Simulation summary

According to PET-OMat-S (machine-learned potential), AgCaGeSi₂ [#107] has a single-crystal elastic constant C11 of 59.49 GPa, a single-crystal elastic constant C12 of 76.93 GPa, a single-crystal elastic constant C13 of 53.21 GPa, a single-crystal elastic constant C33 of 103.0 GPa and a single-crystal elastic constant C44 of 20.23 GPa.